DFT results

Si(100)-2×1 with the dangling bond of every dimer atom saturated by one F, etch step (*Si)SiF3 + HCl(g) → *SiH + SiClF3(g) (HCl breaking the last Si-Si back bond; once the site has reacted with 2 F2), in-plane cell area of 1.18 nm² by r2SCAN+rVV10 (remark: its k-points omit Γ, so the gap may be too wide; may include the relief of strain in an etched pit) → highest occupied energy level of the slab relative to vacuum after the reaction step and removal of any gaseous product -6.77 eV, lowest unoccupied eigenvalue of the reacted slab, referenced to the vacuum level, with no gas-phase products present -5.15 eV
amorphous SiO2 with 4.1 OH per nm², inhibitor layer of (dimethylamino)dimethyl(3,3,3-trifluoropropyl)silane (bound by SiMe2(C2H4CF3)(NMe2) + H* → SiC5H10F3* + C2H7N), 1.45 nm² cell, 0.7 molecules per nm² by r2SCAN+rVV10 (remark: one patch of a glass that a learned potential made; the slab has a lower form) → highest occupied Kohn-Sham eigenvalue of the slab, measured from the vacuum level -7.47 eV, E_LUMO of the slab relative to E_vac -1.84 eV
initially bare wurtzite ZnO(101̄0) slab with 6.0 adsorbed HF per nm², cell area 1.34 nm² by HSE06//r2SCAN+rVV10 (remark: a rebuilt layer, which a real surface needn't reach) → VBM position of the slab on the absolute vacuum scale -7.69 eV, conduction band edge position of the slab vs. vacuum -5.06 eV
Ge(100)-2×1 with the dangling bond of every dimer atom saturated by one H, etch step (*Ge)GeH3 + H(g) → *Ge• + GeH4(g) (H• breaking the last Ge-Ge back bond; once the site has reacted with 2 H2), in-plane cell area of 1.28 nm² by r2SCAN+rVV10 (remark: its k-points omit Γ, so the gap may be too wide; may include the relief of strain in an etched pit) → highest occupied energy level of the slab relative to vacuum after the reaction step and removal of any gaseous product -4.67 eV, lowest unoccupied eigenvalue of the reacted slab, referenced to the vacuum level, with no gas-phase products present -4.19 eV
(0001) surface of β-Si₃N₄ terminated by NH₂ (6.0 nm⁻²) and NH (6.0 nm⁻²), etch step (*N)2(*NH)SiBr + HF(g) → (*N)2(*NH)SiF + HBr(g) (HF replacing Br), in-plane cell area of 1.50 nm² by r2SCAN+rVV10 → highest occupied level of the slab relative to the vacuum level before reaction -4.57 eV, vacuum-referenced lowest unoccupied eigenvalue of the slab prior to the step -0.64 eV, outward dipole moment of the cell at the TS relative to the unreacted surface -0.71 e Å
Si₀.₅Ge₀.₅(100)-(2×1):H (one H per dimer atom), etch step (*Ge)2(*GeH)Si(OH) + H2O(g) + H2O(g) → (*Ge)(*GeH)Si(OH)2 + *GeH + H2O(g) (H2O breaking the Si-Ge back bond, with a second H2O as the proton's relay), reacting Si: initial d(Si-O) = 1.66 Å, d(Si-Ge) = 2.39, 2.39, 2.46 Å, 2.39 Å bond broken, 1.22 nm² supercell by r2SCAN+rVV10 (remark: its k-points omit Γ, so the gap may be too wide; one random arrangement of the alloy) → highest occupied level of the slab relative to the vacuum level before reaction -4.91 eV, vacuum-referenced lowest unoccupied eigenvalue of the slab prior to the step -3.27 eV, highest occupied energy level of the slab relative to vacuum after the reaction step and removal of any gaseous product -4.94 eV
initially bare monoclinic ZrO2(-111), after replacing 5.3 O per nm² by 2 Br each, 1.33 nm² cell by HSE06//r2SCAN+rVV10 (remark: a rebuilt layer, which a real surface needn't reach) → VBM position of the slab on the absolute vacuum scale -8.04 eV, conduction band edge position of the slab vs. vacuum -4.46 eV
clean Si(001)-2×1, with its top layer of Ge, reaction Bi (adatom) + Ge (top layer) → Bi (top layer) + Ge (adatom) (incorporation of an adatom), simulation cell of area 2.36 nm² by r2SCAN+rVV10 (remark: its k-points omit Γ, so the gap may be too wide) → highest occupied level of the slab (with Bi as an adatom, relative to vacuum) -4.96 eV, lowest unoccupied level of the slab (with Bi as an adatom, relative to vacuum) -4.35 eV, highest occupied level of the slab (with Bi in the top layer, and the Ge atom that it displaced as an adatom nearby, relative to vacuum) -5.17 eV, lowest unoccupied level of the slab (with Bi in the top layer, and the Ge atom that it displaced as an adatom nearby, relative to vacuum) -4.63 eV